DFT results

monoclinic La2BiO5 [P21/c] was studied in r²SCAN + spin-orbit coupling (remark: The undoped crystal's own electrons and holes change the coefficient by 10 μV/K or more up to 10²⁰ per cm³ at 300 K, up to 10²⁰ at 600 K and up to 10²¹ at 900 K, and the second set's often at heavier doping and lower temperature too. Those values, of which some even have their sign reversed, hang on the gap, and on giving electrons and holes the same relaxation time. r2SCAN usually makes a gap too narrow. HSE06 gives these bands a gap of 0.11 eV), where its ni(300 K) equals 2.9e+19 per cm³, its ni(600 K) equals 1.3e+20 per cm³ and its ni(900 K) equals 2.9e+20 per cm³.
Within r²SCAN + spin-orbit coupling, Ag2HgSnSe2S2 [Fmm2] (remark: The undoped crystal's own electrons and holes change the coefficient by 10 μV/K or more up to 10¹⁹ per cm³ at 300 K, up to 10²⁰ at 600 K and up to 10²⁰ at 900 K, and the second set's often at heavier doping and lower temperature too. Those values, of which some even have their sign reversed, hang on the gap, and on giving electrons and holes the same relaxation time. r2SCAN usually makes a gap too narrow. HSE06 gives these bands a gap of 0.59 eV) is found to have a ni(300 K) of 6.6e+17 per cm³, a ni(600 K) of 4.2e+18 per cm³ and a ni(900 K) of 1.3e+19 per cm³.
Within r²SCAN + spin-orbit coupling, BiCdSe2I [C2/m] (remark: The undoped crystal's own electrons and holes change the coefficient by 10 μV/K or more up to 10¹⁸ per cm³ at 900 K, and the second set's often at heavier doping and lower temperature too. Those values hang on the gap, and on giving electrons and holes the same relaxation time. r2SCAN usually makes a gap too narrow. HSE06 gives these bands a gap of 1.58 eV) is found to have a ni(600 K) of 7.4e+14 per cm³ and a ni(900 K) of 1e+17 per cm³.
monoclinic Ge3AsP2 [C2/m] was studied in r²SCAN + spin-orbit coupling (remark: The undoped crystal's own electrons and holes change the coefficient by 10 μV/K or more up to 10¹⁹ per cm³ at 900 K, and the second set's often at heavier doping and lower temperature too. Those values hang on the gap, and on giving electrons and holes the same relaxation time. r2SCAN usually makes a gap too narrow. HSE06 gives these bands a gap of 1.07 eV), where its ni(600 K) equals 4.6e+16 per cm³ and its ni(900 K) equals 1.1e+18 per cm³.
monoclinic Cu2HgSiSeS3 [Cm] was studied in HSE06 + spin-orbit coupling, where its ni(900 K) equals 9.2e+15 per cm³.
triclinic SrSi7P10 [P1] was studied in HSE06 + spin-orbit coupling, where its ni(900 K) equals 3.3e+16 per cm³.
Within r²SCAN + spin-orbit coupling, monoclinic Zn3TeSe2 [Cc] is found to have a ni(900 K) of 8.6e+14 per cm³.
Al2BiAs [I-42d] was studied in r²SCAN + spin-orbit coupling (remark: The undoped crystal's own electrons and holes change the coefficient by 10 μV/K or more up to 10¹⁸ per cm³ at 900 K, and the second set's often at heavier doping and lower temperature too. Those values hang on the gap, and on giving electrons and holes the same relaxation time. r2SCAN usually makes a gap too narrow. HSE06 gives these bands a gap of 1.08 eV), where its ni(600 K) equals 2.9e+15 per cm³ and its ni(900 K) equals 1.6e+17 per cm³.
tetragonal SiTe2 [I-42d] was studied in r²SCAN + spin-orbit coupling (remark: The undoped crystal's own electrons and holes change the coefficient by 10 μV/K or more up to 10¹⁸ per cm³ at 900 K, and the second set's often at heavier doping and lower temperature too. Those values hang on the gap, and on giving electrons and holes the same relaxation time. r2SCAN usually makes a gap too narrow. HSE06 gives these bands a gap of 1.35 eV), where its ni(600 K) equals 2.1e+15 per cm³ and its ni(900 K) equals 1.3e+17 per cm³.
Within r²SCAN + spin-orbit coupling, Ag2CuTaTe4 [P-42m] is found to have a ni(600 K) of 7.8e+14 per cm³ and a ni(900 K) of 9.1e+16 per cm³.
Within r²SCAN + spin-orbit coupling, monoclinic Cu2ZnSiTe3S [Cm] (remark: The undoped crystal's own electrons and holes change the coefficient by 10 μV/K or more up to 10¹⁸ per cm³ at 600 K and up to 10¹⁹ at 900 K, and the second set's often at heavier doping and lower temperature too. Those values, of which some even have their sign reversed, hang on the gap, and on giving electrons and holes the same relaxation time. r2SCAN usually makes a gap too narrow. HSE06 gives these bands a gap of 1.02 eV) is found to have a ni(300 K) of 4.3e+14 per cm³, a ni(600 K) of 1.8e+17 per cm³ and a ni(900 K) of 2.1e+18 per cm³.
monoclinic RhSi [P21/c] was studied in HSE06 + spin-orbit coupling, where its ni(300 K) equals 1.7e+20 per cm³, its ni(600 K) equals 1.9e+20 per cm³ and its ni(900 K) equals 2.4e+20 per cm³.